At the r2SCAN ΔSCF on r2SCAN+rVV10 geometries level, a Cl atom (bonded to 3 W of the surface; one of 2 alike) of the adsorbed product of the step TiCl3* → TiCl2* + Cl* (earlier: TiCl4 dissociates at its bond to Cl) on adsorbate-free W(110) (surface concentration Γ = 0.88 nm⁻²) (remark: not checked against measurements; the product may have lower forms) shows a core-level Cl 2p3/2 binding-energy shift (relative to Cl bonded to Ti in gaseous TiCl4, after adding the adsorbate-free surface's work function) of -1.61 eV, an initial-state part of the Cl 2p3/2 shift (relative to Cl bonded to Ti in gaseous TiCl4, after adding the adsorbate-free surface's work function) of 1.12 eV and a final-state (screening) part of the Cl 2p3/2 shift (relative to Cl bonded to Ti in gaseous TiCl4, after adding the adsorbate-free surface's work function) of -2.73 eV.

At the LDA level, monolayer CuInP2Se6 with a CuInP2S6-type structure (at -4% biaxial strain, relaxed from a polar start, dipole pointing down) (remark: not checked against measurements; it has no polar well) shows a lattice constant of 6.051 Å, a thickness between its outer atomic planes of 3.46 Å, an electrostatic potential step (vacuum above minus below) of 0.000 V and a mean in-plane 2D stress (positive if tensile) of -3.41 N/m.

At the ωB97M-V//ωB97X-D3(BJ) level, the protonolysis reaction NbI5 + (CH3)2NNH2 → Nb(CH3N(CH3)NH)I4 + HI in the gas phase (remark: this method missed its lab check on transition metals' reaction enthalpies) shows a reaction enthalpy at 298 K of -60.9 kJ/mol, a Gibbs energy of reaction at 100 °C and 1 bar of -50.3 kJ/mol, a Gibbs energy of reaction at 200 °C and 1 bar of -47.8 kJ/mol, a Gibbs energy of reaction at 300 °C and 1 bar of -45.6 kJ/mol and a Gibbs energy of reaction at 400 °C and 1 bar of -43.6 kJ/mol.

At the BEEF-vdW on rescaled rev-vdW-DF2 geometries level, S in place of one Al atom 2.9 Å below the Al-terminated NiAl(100) surface (remark: the same calculation in rev-vdW-DF2 missed its lab check on pure metals; the clean slab may be magnetic; run without spin, though it may be magnetic) shows a substitution energy (S taken from gaseous H2S minus H2, Al returned to solid Al) of 2.17 eV.